Simulation summary

Formula  System  Theory  Remark  Result
amorphous indium-gallium oxide (1:1 In:Ga)  O atom (of a hydroxyl; neighbours Ga at 1.93 Å (which has 5 O), In at 2.12 Å (5 O); H at 0.993 Å; 0.99 Å from the defect) at interstitial H (charge +1; as a hydroxyl; nearest metals Ga at 2.4 Å, In at 2.6 Å, In at 2.6 Å, In at 2.9 Å and In at 3.2 Å), 1 eV broadening, energy scale calibrated to ZnO's measured peak  r2SCAN with half a core hole  not checked against measurements; a learned potential made the glass  O K-edge absorption intensity at the top of peak 1 of 2 (as a cross section) 1.69 Mb; absolute height of the 2nd of 2 peaks in the oxygen K-edge absorption spectrum 0.49 Mb
substitutional Ta at the Mo site 4.6 Å below the Si-terminated (10-11) surface of hexagonal MoSi2  -  r2SCAN+rVV10 on rescaled rev-vdW-DF2 geometries  the same calculation in rev-vdW-DF2 missed its lab check on pure metals  Ta-for-Mo substitution energy vs. solid tantalum and molybdenum 0.09 eV
amorphous indium-zinc oxide (1:1 In:Zn)  In atom (bonded to 6 O; 3.94 Å from the defect) at an O vacancy holding one H (charge +1; as H on metal; the missing O was bonded to 1 In and 3 Zn; nearest metals Zn at 1.7 Å, In at 2.2 Å, Zn at 2.4 Å, Zn at 2.5 Å and In at 3.3 Å)  r2SCAN  not checked against measurements; a learned potential made the glass; without the cell's charged background, about 0.2 eV higher per unit of positive charge; with the core hole its sign may differ  initial-state In 1s core-level binding energy shift relative to the In average in the defect-free film 0.13 eV; initial-state In 1s core-level shift (CLS) from the same atom's binding energy in the pristine structure 0.04 eV
the reaction AlF3* → AlF2* + F* on Ir(111)  -  rev-vdW-DF2  this method puts whole depositions too far uphill  reaction energy relative to isolated adsorbed species, without coadsorbate interactions 1.04 eV
gas-phase reaction ZnH(OiPr) → Zn + iPrOH  -  transition-state theory on r2SCAN-D4//PBE0-D3(BJ)  not checked against measurements  log10[k∞(200 °C)/s⁻¹] -13.7; log10[k∞(300 °C)/s⁻¹] -8.8; log10[k∞(400 °C)/s⁻¹] -5.4
reaction ZrCp2* → Zr(Cp)* + (Cp)* on Si-terminated ZrSi2(021) (axes c < a < b)  -  rev-vdW-DF2  this method puts whole depositions too far uphill  reaction energy relative to isolated adsorbed species, without coadsorbate interactions -0.21 eV
t-ZrO2:La (P42/nmc) with 6.25% La on the cation sublattice and 1.56% charge-compensating V_O on the O sublattice  clamped to the polar phase's (111) plane at 0% biaxial strain, in its own lowest orientation, one quasi-random Zr30La2O63 cell  r2SCAN+rVV10  -  mean Bader charge on La atoms 2.15 e; mean Bader charge on Zr atoms 2.69 e; mean Bader charge on O atoms -1.35 e
TiN(100)-supported In_4 cluster (bare support)  lowest form found, unreacted with the surface  PBEsol  the same calculation in r2SCAN+rVV10 missed its lab check  binding energy per atom relative to isolated adatoms (positive = bound) 0.65 eV; E_(N−1) + E_1 − E_N (adsorbed clusters and isolated adatom) 1.11 eV; average binding energy per atom of the supported cluster, free-atom reference (positive = bound) 2.52 eV; reaction energy for dissociation into adsorbed fragments of 2 and 2 atoms 0.96 eV